First-principles data

rhombohedral La3Pd8Ag in R3m
functional: DFT (r2SCAN)
field gradient Vzz (Ag): -2.12 ×10²¹ V/m²
field gradient's asymmetry (Ag): 0.00

monoclinic Tl3Ho2PuS6 in C2/m
functional: hybrid DFT (HSE06)
remark: 4f levels left out
calculated least direct gap: 2.55 eV

tetragonal PdPt6In in P4/mmm
functional: DFT (r2SCAN)
colour CIELAB (L*): 86
colour CIELAB (a*): 0.00
colour CIELAB (b*): 5
colour CIELAB (C*): 5

LiGaSi in F-43m
functional: DFT (r2SCAN)
bulk over shear modulus: 1.19
longitudinal sound speed: 6.32 km/s
transverse sound speed: 3.98 km/s
mean sound speed: 4.38 km/s
Debye temperature: 512 K
minimum lattice thermal conductivity: 1.2 W/(m K)